Simulation summary

NH$_2$/NH-terminated amorphous Si$_3$N$_4$ (4.3 NH$_2$/nm², 4.3 NH/nm²), reaction [C5H9O2]* + HfCp(NMe2)3 → NMe2* + [C5H9O2]Hf(C5H5)(NMe2)2 (HfCp(NMe2)3 = (cyclopentadienyl)tris(dimethylamido)hafnium) at a full inhibitor layer of pivalic acid (bound by tBuCOOH + NH2* → C5H9O2* + NH3; 3.4 per nm²), 1.16 nm² supercell, gas pressure 10 Pa by transition-state theory on HSE06-D3(BJ)//r2SCAN+rVV10 (remark: not checked against measurements; from a constrained structure, not a true saddle; its edge-sharing tetrahedra may be unusually reactive; one patch of a glass that a learned potential made; other bonds change too; the final products' energy is unknown; the slab has a lower form; with estimated vibrations) -> log10 of net reaction events per site per second at 150 °C, disregarding competing reactions -78.6, log10 of net reaction events per site per second at 250 °C, disregarding competing reactions -64.4, log10 of net reaction events per site per second at 350 °C, disregarding competing reactions -54.7
amorphous SiO2 with 4.1 OH per nm², reaction O-[C4H12NSi]* + Ru(EtCp)(NC4H4) → O-Ru(NC4H4)* + [C4H12NSi]EtCp (Ru(EtCp)(NC4H4) = (ethylcyclopentadienyl)(pyrrolyl)ruthenium) at a full inhibitor layer of bis(dimethylamino)dimethylsilane (bound by SiMe2(NMe2)2 + H* → SiC4H12N* + C2H7N; 2.1 per nm²), 1.45 nm² cell, gas at 10 Pa by transition-state theory on optB88-vdW//r2SCAN+rVV10 (remark: not checked against measurements; a higher saddle may lie on the way; from a constrained structure, not a true saddle; one patch of a glass that a learned potential made; the slab has a lower form; with estimated vibrations) -> log10 of net reaction events per site per second at 150 °C, disregarding competing reactions -36.9, log10 of net reaction events per site per second at 250 °C, disregarding competing reactions -29.1, log10 of net reaction events per site per second at 350 °C, disregarding competing reactions -24.3
Ru (0001), bare, reaction [CHO2]* + HfCp(NMe2)3 → NMe2* + [CHO2]Hf(C5H5)(NMe2)2* (HfCp(NMe2)3 = (cyclopentadienyl)tris(dimethylamido)hafnium) at a full inhibitor layer of HCOOH (bound by HCOOH → CHO2* + ½ H2; 7.6 per nm²), 1.57 nm² supercell, gas pressure 10 Pa by transition-state theory on r2SCAN+rVV10 (remark: not checked against measurements; a surface atom is drawn up, over an unknown barrier; from a constrained structure, not a true saddle; the final products' energy is unknown; with estimated vibrations) -> log10 of net reaction events per site per second at 150 °C, disregarding competing reactions -45.4, log10 of net reaction events per site per second at 250 °C, disregarding competing reactions -38.1, log10 of net reaction events per site per second at 350 °C, disregarding competing reactions -33.1